NiAuPb2 in #164, biaxially strained by -1.2% in the (10-10) plane | PET-MAD-S 1.6 (machine-learned potential) | wavenumber of the lowest-lying optical phonon at the Brillouin zone centre (negative if imaginary) 73.96 cm⁻¹
CaY2InN in P4/mmm | DFT (LDA) | wavenumber of the lowest-lying optical phonon at the Brillouin zone centre (negative if imaginary) 90.50 cm⁻¹
CoAuBi3 in #11, biaxially strained by +1% in the (001) plane | PET-OMat-S (machine-learned potential) | wavenumber of the lowest-lying optical phonon at the Brillouin zone centre (negative if imaginary) 27.13 cm⁻¹
GeSi10C in #156 | GFN1-xTB (tight binding) | wavenumber of the lowest-lying optical phonon at the Brillouin zone centre (negative if imaginary) 19.32 cm⁻¹
B20 RuGe in #198, +2% strain applied along the [111] axis | BEEF-vdW | wavenumber of the lowest-lying optical phonon at the Brillouin zone centre (negative if imaginary) 113.9 cm⁻¹
Al3P2As in #119, at 2 GPa | DFT-r2SCAN (remark: doubtful: differences from other cells or methods may come from unequal k-meshes, smearings or other settings) | wavenumber of the lowest-lying optical phonon at the Brillouin zone centre (negative if imaginary) 112.6 cm⁻¹
LaAlBr6 in #225 | DFT-PBEsol | wavenumber of the lowest-lying optical phonon at the Brillouin zone centre (negative if imaginary) -31.47 cm⁻¹
WSe3 in Im-3, -1% biaxial strain in the (001) plane | MACE-MPA-0 (machine-learned potential) | wavenumber of the lowest-lying optical phonon at the Brillouin zone centre (negative if imaginary) 43.52 cm⁻¹
RuNi2Al3 in #164 | DFT-HSE06 | wavenumber of the lowest-lying optical phonon at the Brillouin zone centre (negative if imaginary) 152.0 cm⁻¹
CoNiCd2 in #123 | DFT (LDA) | wavenumber of the lowest-lying optical phonon at the Brillouin zone centre (negative if imaginary) 54.37 cm⁻¹
Na5PS in #123 | BEEF-vdW | wavenumber of the lowest-lying optical phonon at the Brillouin zone centre (negative if imaginary) 49.78 cm⁻¹
ZrPtAg in #107, using the TiPtAg cell parameters | MACE-MPA-0 (machine-learned potential) | wavenumber of the lowest-lying optical phonon at the Brillouin zone centre (negative if imaginary) 152.5 cm⁻¹
Ti3ReNi2 in #123, uniaxial strain ∥ [100]: +3%, transverse dimensions constant | DFT-HSE06 | wavenumber of the lowest-lying optical phonon at the Brillouin zone centre (negative if imaginary) 94.36 cm⁻¹
4H-Cu in P63/mmc | DFT-PBEsol | wavenumber of the lowest-lying optical phonon at the Brillouin zone centre (negative if imaginary) 80.71 cm⁻¹
MgRhCuSn in #216 | DFT-HSE06 | wavenumber of the lowest-lying optical phonon at the Brillouin zone centre (negative if imaginary) 102.5 cm⁻¹
TiAl3-type Pd3In | vdW-DF | wavenumber of the lowest-lying optical phonon at the Brillouin zone centre (negative if imaginary) 111.2 cm⁻¹